Computed values

When Ru_Ti in titanium(III) nitride (TiN) [Fm-3m, no. 225] (rich limits from the elemental reference phases or the onset of spontaneous vacancy formation, neglecting secondary compound phases) is calculated with RPBE on r²SCAN geometries (remark: not checked against measurements), the solution energy (Ti-rich, Ru from bulk Ru) is 3.78 eV and the solution energy (N-rich, Ru from bulk Ru) is 2.02 eV.